ordered SnS₀.₂Te₀.₈ in No. 139, on the lattice of Pb5STe4 / PW91 / calculated band gap 0.00 eV